First-principles data

Compound  Theory  Remark  Result
Nb diffusion along the Σ5 (210)[001] symmetric tilt grain boundary in fcc Ir  r2SCAN  this method missed its lab check; may depend on the cell's width  activation energy Q for diffusion parallel to [1-20], incl. any defect formation 3.09 eV; minimum activation energy over directions, referenced to bulk diffusion -1.38 eV; activation enthalpy of s·δ·Dgb relative to volume diffusion, lowest-energy direction -1.58 eV
bismuth diffusing through bulk rhodium  r2SCAN  this method missed its lab check  activation enthalpy of diffusion, including any defect formation enthalpy 3.18 eV